Computed values

We ran RPBE//r²SCAN+rVV10 on the reaction La* + 3 F* + 3 Htfac(g) → La vacancy + La(tfac)3(g) + 3 HF(g) (tfac = trifluoroacetylacetonate) at a top La atom (originally bonded to 9 F) on (0001) surface of LaF$_{3}$ (1.33 nm² cell) (remark: r2SCAN+rVV10 missed its lab check on which materials etch) and found that its overall reaction energy per atom removed is 2.84 eV.